At the B3LYP level, natisite-type Li2TiSiO5 shows a calculated largest energy gap near the Fermi level of 5.481 eV and a calculated electronic gap between occupied and empty levels of 5.481 eV.